Computed values

## 2H-molybdenum disulfide (P6₃/mmc, no. 194), (O_S–Cl_S) defect complex, 2H polytype, at the measured lattice, charge +1, atom: Mo with 1 O at 2.05 Å, 4 S at 2.39 Å and 1 Cl at 2.48 Å, 2.1 Å from the defect
r2SCAN ΔSCF results
remark: such values missed their lab check, which had only other elements
EB(Mo 3d) − EB(Mo 3d, perfect crystal): 0.84 eV
initial-state component of the molybdenum 3d XPS chemical shift, referenced to the defect-free host: 0.89 eV
screening contribution to the Mo 3d binding-energy shift with respect to the pristine crystal: -0.05 eV